Computed values

Within PBE, Hf2KO6Sc [Amm2] (at 10 GPa) is found to have a computed smallest direct gap of 3.751 eV.
C2VW [P-6m2] was studied in PBE, where its density equals 9.352 g/cm³, its mean distance to the nearest neighbour equals 2.053 Å, its lattice constant a equals 3.556 Å, its lattice constant c equals 4.196 Å and its mean distance from the W site to its 5 nearest neighbours equals 2.071 Å.